{"formula": "AlAuMnO4", "sg": "No. 13", "xc": "r2SCAN+U", "density ρ [g/cc]": 6.64}